[r2SCAN+rVV10] Zn2SiO4 in the amorphous state, reaction Zn-O + H2 → Zn-H + H-O of one molecule with one Zn-O bond, site picked for a low product: 2.01 Å bond, attacked Zn coordinated by 5 O, leaving O coordinated by 1 Si and 2 Zn at 95°, 140° to the bond (remark: barely checked against measurements; a learned potential made the glass; other bonds change too; probably about 0.2 eV too low, to judge by coupled cluster on molecules; the search is unsure in glasses with a metal; reducing the cations instead may be far more favourable): E_TS (vs. free gas + empty glass) = 1.02 eV, activation energy relative to the molecule's lowest-energy state next to the bond = 1.15 eV
[r2SCAN+rVV10] hydrogenated amorphous silicon carbonitride (a-SiCN:H, 21 at.% H, Si46N32C26H28 cell), reaction Si-H + H2 → Si-H + H2 of one molecule with one Si-H bond, at a 1.49 Å scissile bond chosen as representative, where the attacked silicon has 1 H, 2 N and 1 C ligands and the leaving hydrogen binds 1 Si (remark: barely checked against measurements; the glass is a bond-switching model; other bonds change too; this glass's gap and easiest reactions may be those of defects; probably about 0.2 eV too low, to judge by coupled cluster on molecules): E_TS (vs. free gas + empty glass) = 2.50 eV, activation energy relative to the molecule's lowest-energy state next to the bond = 2.65 eV
[RPBE//r2SCAN+rVV10] NH2/OH/NH-terminated a-Si2N2O (1.7, 3.4 and 3.4 groups/nm², respectively), etch step (*NH)2(*O)Si(OH) + HF(g) + NH3(g) → (*NH)2(*O)SiF + H2O(g) + NH3(g) (HF replacing OH, with NH3 as the proton's relay), Si site with initial bond lengths Si-O 1.62, 1.66 Å and Si-N 1.70, 1.73 Å, breaking the 1.62 Å bond, 1.18 nm² cell (remark: r2SCAN+rVV10 missed its lab check on barriers; a higher saddle may lie on the way; its edge-sharing tetrahedra may be unusually reactive; one patch of a glass that a learned potential made; one site of one small amorphous model; the saddle covers only a later part of the step; the surface is metastable, as it has a lower form): TS energy relative to isolated reactants = 0.46 eV
[HSE06-D3(BJ)//r2SCAN+rVV10 with a CCSD(T) cluster correction] hydroxylated α-cristobalite SiO2(101) (4.9 OH/nm², single silanols), etch step (*O)SiF(CH3)2 + HF(g) + NH3(g) → *OH + NH3(g) + SiF2(CH3)2(g) (HF breaking the last Si-O back bond, with NH3 as the proton's relay), cell area 1.63 nm² (remark: r2SCAN+rVV10 missed its lab check on barriers; a barrierless path may exist; a higher saddle may lie on the way): TS energy relative to isolated reactants = -0.60 eV, ΔE‡_rev (adsorbed products → TS) = 0.42 eV
[rev-vdW-DF2 on r2SCAN+rVV10 geometries] Si52N56H16 model of Si-rich a-SiN:H with 13% hydrogen content, reaction Si-Si + NH3 → Si-NH2 + H-Si of one molecule with one Si-Si bond, averaged over 3 representative bonds (remark: barely checked against measurements; the glass is a bond-switching model; probably about 0.2 eV too low, to judge by coupled cluster on molecules; many such bonds gave no path; at some sites a higher saddle may lie on the way): E_TS (vs. free gas + empty glass) = 2.50 eV
[RPBE//r2SCAN+rVV10] InN(0001) with co-adsorbed H on surrounding sites, reaction SiH2(g) + NH2* → NH(SiH3)* (insertion in a surface bond) at a surface In atom, H on 3 of every 4 surface atoms, including a neighbouring In, 1.30 nm² slab cell (remark: not checked against measurements; a higher saddle may lie on the way; a structure isn't fully relaxed; the surface rearranged as it relaxed): E_TS relative to separated reactants = 0.07 eV
[rev-vdW-DF2 on r2SCAN+rVV10 geometries] phosphosilicate glass (P/Si molar ratio 0.125, simulated as Si32P4O74), reaction Si-O + H2S → Si-SH + H-O of one molecule with one Si-O bond, scission of a representative 1.62 Å bond, with 4 O around the attacked silicon and 2 Si subtending 148° at the leaving oxygen (remark: barely checked against measurements; the glass is a bond-switching model; probably about 0.2 eV too low, to judge by coupled cluster on molecules): E_TS (vs. free gas + empty glass) = 2.16 eV, activation energy relative to the molecule's lowest-energy state next to the bond = 1.37 eV
[rev-vdW-DF2 on r2SCAN+rVV10 geometries] amorphous GeSe, reaction Ge-Se + H2 → Ge-H + H-Se of one molecule with one Ge-Se bond, at one 2.4 Å bond picked for a low product, with the attacked Ge bonded to 4 Se, and the leaving Se to 2 Ge at an angle of 94° to the bond (remark: barely checked against measurements; a learned potential made the glass; probably about 0.2 eV too low, to judge by coupled cluster on molecules): E_TS (vs. free gas + empty glass) = 1.71 eV, activation energy relative to the molecule's lowest-energy state next to the bond = 1.49 eV
[r2SCAN on r2SCAN+rVV10 geometries] borosilicate glass with four B to 15 Si (modelled as Si30B8O72), reaction Si-O + NH3 → Si-NH2 + H-O of one molecule with one Si-O bond, at one 1.61 Å bond picked as typical, with the attacked Si bonded to 4 O, and the leaving O to 2 Si at an angle of 148° to the bond (remark: barely checked against measurements; the glass is a bond-switching model; probably about 0.2 eV too low, to judge by coupled cluster on molecules): E_TS (vs. free gas + empty glass) = 1.68 eV, activation energy relative to the molecule's lowest-energy state next to the bond = 1.92 eV
[r2SCAN on r2SCAN+rVV10 geometries] x = 1.75 composition of a-SiOₓ modeled by Si40O70, reaction Si-Si + HBr → Si-Br + H-Si of one molecule with one Si-Si bond, one bond selected for low TS energy, r = 2.37 Å, CN(attacked Si) = 3 O + 1 Si, CN(leaving Si) = 3 O + 1 Si, angles to the bond at the leaving atom 107°, 110° and 112° (remark: barely checked against measurements; the glass is a bond-switching model; other bonds change too; probably about 0.2 eV too low, to judge by coupled cluster on molecules): E_TS (vs. free gas + empty glass) = 1.23 eV, activation energy relative to the molecule's lowest-energy state next to the bond = 1.07 eV
[r2SCAN+rVV10] amorphous SiBCN (hydrogen content 8 at.%, cell composition Si28B24N54C8H10), reaction Si-C + CH3OH → Si-OCH3 + H-C of one molecule with one Si-C bond, at one Si–C bond (1.82 Å) chosen for its low-lying transition state, where the attacked Si has 3 N and 1 C neighbors and the leaving C has 1 B and 2 Si, at 106° and 133° to the bond (remark: barely checked against measurements; the glass is a bond-switching model; other bonds change too; this glass's gap and easiest reactions may be those of defects; probably about 0.2 eV too low, to judge by coupled cluster on molecules; the attacked bond doesn't fully break; counted from a lower form of the glass): E_TS (vs. free gas + empty glass) = -0.08 eV
[rev-vdW-DF2//r2SCAN+rVV10] β-phase Si3N4 (0001) surface functionalized with NH2 at 6.0 groups/nm² and NH at 6.0 groups/nm², etch step (*N)2SnF2 + HF(g) + H2O(g) → (*N)SnF3···*NH + H2O(g) (HF adding across the Sn-N back bond, with H2O as the proton's relay; once the site has reacted with 1 HF; Sn in place of the reacting Si atom; the site also has a dative bond to *NH2), cell area 1.50 nm² (remark: r2SCAN+rVV10 missed its lab check on barriers): TS energy relative to isolated reactants = -0.67 eV, ΔE‡_rev (adsorbed products → TS) = 0.66 eV, overall E_a (max. rise from any state to a later one, incl. desorption) = 0.75 eV
[r2SCAN+rVV10] hydroxylated anatase TiO2(001), with 4.7 terminal OH per nm², reaction O-H* + TiBr4 → O-TiBr3* + HBr (first ligand exchange), 1.28 nm² cell (remark: this method missed its lab check on barriers; a lower path may exist): E_TS relative to separated reactants = -0.12 eV, reverse activation barrier with an intermediate as starting state = 0.30 eV
[HSE06-D3(BJ)//r2SCAN+rVV10] Si(100)-(2×1), with one Cl on each dimer atom, etch step Cl(g) → Cl (on the site's own Si), with the surface's Ge-Si parted (the first reaction of Cl• near the Si-Si back bond of (*Ge)(*Si)SiCl2; once the site has reacted with 1 Cl2; Ge in place of one of the site's Si neighbours), 1.18 nm² cell (remark: this method missed its lab check on barriers; another bond may react more easily; includes the strain of a crowded layer; its electronic state is in doubt; semilocal DFT tends to lower or remove radicals' barriers; without the halogen atom's spin-orbit coupling): TS energy relative to isolated reactants = -0.17 eV
[r2SCAN+rVV10] θ-TaN(0001), with a full layer of NH in the places of the next N, reaction N-TaCl4* + H → N-TaCl3* + HCl (ligand's removal by a hydrogen atom; following N-H* + TaCl5 → N-TaCl4* + HCl; the grafted Ta is bonded to one N of the surface), 0.89 nm² cell (remark: not checked against measurements; its electronic state is in doubt): E_TS relative to separated reactants = 0.00 eV
[HSE06-D3(BJ)//r2SCAN+rVV10] bare NiO(100), ligand transfer O* + SOCl2 → O-SOCl* + Cl*, which hands Cl to a top Ni atom (originally bonded to 5 O), 1.38 nm² cell (remark: not checked against measurements; a higher saddle may lie on the way; the saddle covers only a later part of the step; the saddle may be that of another motion): transition state energy with respect to the separated reactants = -1.21 eV